DFT results

## Ni₆Sc₃Si₂ (Im3̄m)
r²SCAN results
formation energy: -0.70 eV/atom

## Be₃BN₃ (P6₃/mmc)
r²SCAN results
volume: 7.7 Å³/atom

## RuCa₂O₄ (Pbam)
r²SCAN results
formation energy: -2.41 eV/atom

## Al₄ScRbCSe₆ (F4̄3m), (110) slab
r2SCAN+rVV10 results
ionization potential: 5.80 eV